RPBE on r2SCAN geometries predicts that Be in an interstitial position (Be_{i}) in hexagonal Pd2Si (palladium silicide) in P-62m (remark: not checked against measurements) has a solution energy (against bulk Be) of -0.16 eV.
HSE06 gives Fe in an interstitial position (Fe_{i}) in zinc-blende GaAs (charge +2, spin 2, about C3v symmetry, nucleus: Ga with 4 As at 2.43 to 2.54 Å and 1 Fe at 2.86 Å, 2.86 Å from the atom with the most spin, mean of 3 alike) a net spin on the atom (in its Voronoi cell) of 0.013 electrons, a net p spin on the atom (in its PAW sphere) of 0.007 electrons and a net d spin on the atom (in its PAW sphere) of 0.006 electrons.
PBEsol ΔSCF on HSE06 geometries gives an O atom (bonded to 1 Si at 1.64 Å and 1 As at 1.83 Å with an angle of 110°; bonded to the added As; 0.9 Å into the amorphous Si3N4 from the interface) at a Si dangling bond (backed by two N and one O) with As in place of the Si (charge -1; spin moment 1 μB; 0.1 Å into the amorphous Si3N4 from the interface) in a stack of SiO2-on-Si3N4 structure (remark: atoms' shifts narrowly missed their lab check; one small model of the interface; the mean of any spin-split line) a core-level O 1s binding-energy shift (relative to the same atom without the defect) of -1.49 eV.
PBE0-D3(BJ) on r2SCAN+rVV10 geometries predicts that the reaction Ge-Se + HBr → Ge-Br + H-Se of one molecule with one Ge-Se bond in amorphous GeSe2 (mean over 3 typical bonds) (remark: the same calculation in r2SCAN+rVV10 missed its lab check on reaction energies; a learned potential made the glass; at some sites the attacked bond doesn't fully break) has a reaction energy (from the free gas and the empty glass, negative if favourable) of 0.25 eV.
PBE0-D3(BJ)//ωB97X-D3(BJ) gives the formation of GeH2ClSiH2Cl from SiH2Cl2 and GeH2 via gas-phase insertion a reaction enthalpy at 298 K of -161.2 kJ/mol.
PBEsol on rescaled r2SCAN geometries gives vacancy-trapped nitrogen in hexagonal Os in P63/mmc (nitrogen with 3 Os in its first coordination shell) (remark: not checked against measurements) a binding energy of interstitial N to the vacancy (positive if they attract, without zero-point energy) of 2.30 eV and a binding energy of interstitial N to the vacancy (positive if they attract, with zero-point energy from r2SCAN) of 2.35 eV.
LDA gives SnS-type GeS monolayer, uncharged 180° domain wall (at -2% strain along the armchair axis with the other axis held, started on a row with an upper metal, two walls per 10 cells) (remark: not checked against measurements; the wall may be at a saddle, and functionals differ widely) a wall energy (negative if stripes are preferred) of 40.55 meV/Å, a wall width (from the steepest gradient between rows) of 9.0 Å and a peak polar displacement between the walls as a share of the uniform layer's of 0.94.
RPBE on r2SCAN geometries gives Cd on Si's site in RhSi in Pnma (remark: not checked against measurements) a solution energy (against bulk Cd and bulk Si) of 2.65 eV.